First-principles data

RPBE on rescaled r2SCAN geometries run on NiSi2 (space group Fm-3m, #225), free-standing 0.62 nm thick (111) film, 6 atomic layers, both faces Si-terminated and cut 0.78 Å above the next Ni layer, with 8 F atoms/nm² adsorbed in an ordered layer on the top face, 300 K, current along [10-1] (remark: not checked against measurements) finished: ballistic conductance normalised to width = 5.50 G₀/nm, ballistic conductance per unit cross-sectional area = 0.673 ×10¹⁵ S/m², ballistic conductance per unit area relative to bulk = 1.13, conductivity ratio σ/σ_bulk assuming equal, constant relaxation times = 1.08
ωB97X-D3(BJ) run on gaseous SnMe3(CH2Ph)⁺, doublet, cation of: (benzyl)trimethyltin finished: highest methyl ligand spin population (Hirshfeld) = 0.04, Hirshfeld spin population on the benzyl ligand = 0.84